Computed values

We ran DFT (PBEsol) on ZrO2 (I4/m) and found that its c33 is 196.3 GPa, its c44 is 25.79 GPa, its Hill-averaged Poisson ratio is 0.334, its polycrystalline P-wave velocity is 5.715 km s⁻¹, its polycrystalline shear wave velocity is 2.853 km s⁻¹ and its Debye characteristic temperature from elastic data is 393.6 K. Measurements on ZrO2 (phase not stated) find a Poisson's ratio of 0.3 (commercial gauge block ceramic), a longitudinal speed of sound of 7020 m/s (ceramic, sample density 5.70 g/cm3) and a transverse speed of sound of 3660 m/s (ceramic, sample density 5.70 g/cm3).
We ran DFT (PBE) on YIn2N3 (P-3m1) and found that its c33 is 292.4 GPa, its c44 is 70.92 GPa, its Hill-averaged Poisson ratio is 0.271, its polycrystalline P-wave velocity is 6.049 km s⁻¹, its polycrystalline shear wave velocity is 3.391 km s⁻¹ and its Debye characteristic temperature from elastic data is 470.7 K.
We ran GFN1-xTB (tight binding) on SiC (P-6m2) (P-6m2 before relaxation) and found that its c33 is 17.44 GPa, its c44 is 0.52 GPa and its Hill-averaged Poisson ratio is 0.308. Experimentally, SiC (phase not stated) has a Poisson's ratio of 0.19 (298 K).
We ran DFT (PBEsol) on hexagonal diamond Si and found that its c33 is 211.5 GPa, its c44 is 47.25 GPa, its Hill-averaged Poisson ratio is 0.234, its empirical-model Hv is 9.163 GPa, its polycrystalline P-wave velocity is 8.669 km s⁻¹ and its polycrystalline shear wave velocity is 5.108 km s⁻¹. Experiment gives Si (Fd-3m) a Poisson's ratio of 0.279, a microindentation hardness of 1150 kgf/mm², or 11.28 GPa, a longitudinal speed of sound of 9101 m/s and a transverse speed of sound of 5.5 km/s.
We ran DFT (PBE) on Cs2SnF6 (P-3m1) and found that its c33 is 24.69 GPa, its c44 is 7.10 GPa, its Hill-averaged Poisson ratio is 0.312, its polycrystalline P-wave velocity is 2.577 km s⁻¹, its polycrystalline shear wave velocity is 1.346 km s⁻¹ and its Debye characteristic temperature from elastic data is 163.3 K.
When ordered Sn0.5Ge0.25Si0.25 (P-4m2) is calculated with DFT-LDA, the c33 is 101.1 GPa, the c44 is 50.74 GPa, the Hill-averaged Poisson ratio is 0.226, the empirical-model Hv is 6.211 GPa, the polycrystalline P-wave velocity is 4.684 km s⁻¹ and the polycrystalline shear wave velocity is 2.788 km s⁻¹.
We ran DFT (PBEsol) on W3CP2 (R32) (fixed Ta3CP2 cell) and found that its c33 is 415.9 GPa and its c44 is 136.1 GPa.
When CaTiO2S (P4/mmm) is calculated with DFT (PBE), the c33 is 163.1 GPa, the c44 is 43.25 GPa, the Hill-averaged Poisson ratio is 0.248, the polycrystalline P-wave velocity is 8.000 km s⁻¹, the polycrystalline shear wave velocity is 4.633 km s⁻¹ and the Debye characteristic temperature from elastic data is 620.5 K.
When TaW2MoS8 (P3m1) is calculated with GFN1-xTB (tight binding) (remark: doubtful: it relaxed to a cell whose proportions differ from the given one's by over 8%), the c33 is 86.56 GPa, the c44 is 6.38 GPa and the Hill-averaged Poisson ratio is 0.302.
We ran DFT (PBEsol) on ThBiTe (P4/nmm) and found that its c33 is 124.1 GPa, its c44 is 27.98 GPa, its Hill-averaged Poisson ratio is 0.320, its polycrystalline P-wave velocity is 3.315 km s⁻¹, its polycrystalline shear wave velocity is 1.707 km s⁻¹ and its Debye characteristic temperature from elastic data is 182.9 K.
When ordered Hg0.5Zn0.5S (P6_3mc) is calculated with r2SCAN meta-GGA, the c33 is 124.5 GPa, the c44 is 20.29 GPa, the Hill-averaged Poisson ratio is 0.348, the polycrystalline P-wave velocity is 3.972 km s⁻¹, the polycrystalline shear wave velocity is 1.920 km s⁻¹ and the Debye characteristic temperature from elastic data is 227.2 K.
When In2AlSb3 (I-4m2) is calculated with DFT (PBEsol), the c33 is 66.01 GPa, the c44 is 29.96 GPa, the Hill-averaged Poisson ratio is 0.285, the empirical-model Hv is 3.509 GPa, the polycrystalline P-wave velocity is 3.833 km s⁻¹ and the polycrystalline shear wave velocity is 2.103 km s⁻¹.
When YScInN3 (P3m1) is calculated with DFT (PBE), the c33 is 325.8 GPa, the c44 is 79.08 GPa, the Hill-averaged Poisson ratio is 0.262, the polycrystalline P-wave velocity is 6.956 km s⁻¹, the polycrystalline shear wave velocity is 3.949 km s⁻¹ and the Debye characteristic temperature from elastic data is 554.7 K.
We ran PBE+D3(BJ) on WZrS4 (P-3m1) and found that its c33 is 56.51 GPa, its c44 is 7.77 GPa and its Hill-averaged Poisson ratio is 0.296.
When SnCdS2 (P4/mmm) is calculated with r²SCAN+rVV10, the c33 is 146.3 GPa and the c44 is 23.13 GPa.
When TaSi4C5 (R3m) is calculated with GFN1-xTB (tight binding), the c33 is 374.3 GPa and the c44 is 72.49 GPa.